## NbVS4 [P-6m2]
PBE+D3(BJ) results
mass per unit volume: 4.278 g cm⁻³
mean NN distance: 2.408 Å
cell parameter a: 3.229 Å
lattice parameter c: 11.70 Å
average Nb-site bond length (6 nearest neighbors): 2.449 Å

## fcc Co
GGA-PBEsol results
mass per unit volume: 9.393 g cm⁻³
mean NN distance: 2.452 Å
cell parameter a: 3.467 Å
average Co-site bond length (12 nearest neighbors): 2.452 Å
lab value: density 8.7 g/cm³ (β, 293 K), a = 3.552 Å (β, fcc, 298 K)

## W4S5Se3 [#6], Pm site ordering, fraction of unlike pairs = 25%
PBE+D3(BJ) results
mass per unit volume: 8.550 g cm⁻³
mean NN distance: 2.439 Å
cell parameter a: 5.540 Å
lattice constant b: 3.200 Å
lattice parameter c: 12.40 Å
conventional-cell β: 90.02 degrees

## Na2AuCuO4 [Amm2]
GGA-PBEsol results
mass per unit volume: 5.448 g cm⁻³
lattice constant b: 3.647 Å
lattice parameter c: 10.97 Å
average distance from the Na site to the atoms in its nearest-neighbour shell: 2.580 Å